DFT results

Q: What does r2SCAN give for niobium iron antimonide (F-43m, no. 216)?
A: The frequency of the strongest IR mode is 266 cm^-1, the intensity of the strongest infrared line is 3772 km/mol, the sum of infrared (IR) band intensities is 3978 km/mol and the maximum polar LO phonon wavenumber is 358 cm^-1.

Q: What does r2SCAN give for Sr2As6O11 (P1, no. 1)?
A: The ε_inf is 3.67, the ε_ion is 7.41, the refractive index is 1.92, the birefringence Δn is 0.176, the sub-bandgap reflectance is 0.099 and the electronic polarizability is 33.8 Å³ per formula unit.

Task: estimate the r2SCAN result for Ba3Cu3Sc4O12 (barium copper scandium oxide) (I4/mcm, no. 140).
Answer: rms displacement of O along c at 298 K 0.090 Å and u_rms of O perpendicular to c at 298 K 0.090 Å

Q: What does r2SCAN give for SrAg2TiF8 (P2/m)?
A: The phonon contribution to the Helmholtz free energy (T = 50 K) is 42 meV atom⁻¹, the phonon contribution to the Helmholtz free energy (T = 100 K) is 38 meV atom⁻¹, the phonon contribution to the Helmholtz free energy (T = 200 K) is 20 meV atom⁻¹, the phonon contribution to the Helmholtz free energy (T = 298 K) is -7 meV atom⁻¹, the phonon contribution to the Helmholtz free energy (T = 600 K) is -132 meV atom⁻¹ and the phonon contribution to the Helmholtz free energy (T = 1000 K) is -355 meV atom⁻¹.

Task: estimate the r2SCAN result for zeta-vanadia (C2/m, no. 12) (at T = 300 K).
Answer: lattice thermal conductivity κL in the a direction 3.0 W/mK, phonon thermal conductivity along b 7.8 W/mK and c-axis lattice thermal conductivity 4.2 W/mK
Experiment gives V2O5 (Pmmn) a thermal conductivity of 4.4 W/(m K) (298 K).

Task: estimate the r2SCAN result for monoclinic lutetium(III) oxide (at T = 600 K).
Answer: ω at 50% κph accumulation 53 cm^-1 and ω at 90% κph accumulation 185 cm^-1

Q: What does r2SCAN give for Hf2CN4 (P-3m1, no. 164)?
A: The position of the strongest Raman peak is 191 cm^-1, the area fraction of the most intense Raman line in per cent is 38, the scattering efficiency of the most intense Raman band is 1000 ×10⁻⁹ per cm per sr, the Raman efficiency summed over all modes is 2700 ×10⁻⁹ per cm per sr and the average electronic dielectric constant is 5.95.

Q: What does HSE06 + spin-orbit coupling give for holes in K2OHBr (P2_1/m, no. 11)?
A: The peak relaxation-time-normalized power factor at 300 K is 6.4 ×10¹⁰ W/(m K² s), the peak relaxation-time-normalized power factor at 600 K is 8.7 ×10¹⁰ W/(m K² s) and the peak relaxation-time-normalized power factor at 900 K is 8.8 ×10¹⁰ W/(m K² s).

Task: estimate the r2SCAN result for olivine-type magnesium thioaluminate.
Answer: average ħω_LO 53 meV

Q: What does r2SCAN+rVV10 give for rhombohedral tungsten disulphide?
A: The S11 + S12 at 0 K is 3.26 1/TPa, the S13 at 0 K is -0.92 1/TPa and the S33 at 0 K is 23.9 1/TPa.

Q: What does r2SCAN+U give for trivanadium heptoxide (C2/c, no. 15) (at T = 600 K)?
A: The cubic anharmonic force as a percentage of the harmonic force at classical thermal displacements is 21, the percent of heat-carrying phonon scattering due to four-phonon processes is 23 and the 100 × κC/(κP + κC) is 45.

Task: estimate the r2SCAN result for ZnRhF6 (zinc rhodium fluoride) (R-3, no. 148).
Answer: rms vibrational amplitude of zinc along a single axis at T = 0 K 0.045 Å, rms vibrational amplitude of rhodium along a single axis at T = 0 K 0.034 Å and rms vibrational amplitude of fluorine along a single axis at T = 0 K 0.064 Å

Q: What does r2SCAN give for yttrium zirconate (C2/m, no. 12)?
A: The maximum polar LO phonon wavenumber is 910 cm^-1.

Task: estimate the HSE06 + spin-orbit coupling result for holes in calcium hexafluoroarsenate (P-4m2, no. 115) (remark: The holes are so heavy that they may hop rather than move in bands, which the calculation assumes).
Answer: peak relaxation-time-normalized power factor at 300 K 17 ×10¹⁰ W/(m K² s), peak relaxation-time-normalized power factor at 600 K 22 ×10¹⁰ W/(m K² s) and peak relaxation-time-normalized power factor at 900 K 23 ×10¹⁰ W/(m K² s)

Task: estimate the r2SCAN result for NASICON-type caesium zirconium phosphate (at T = 600 K).
Answer: median mean free path Λ of thermal energy carriers 2.0 nm, median phonon group velocity (heat-carrying modes) 2.6 km s⁻¹ and thermal-conductivity-weighted median phonon lifetime 0.82 ps

Q: What does r2SCAN give for cesium cadmium nitrite (R3, no. 146)?
A: The average on-site IFC (Cs) is 39 N/m, the average on-site IFC (Cd) is 95 N/m, the average on-site IFC (N) is 649 N/m and the average on-site IFC (O) is 360 N/m.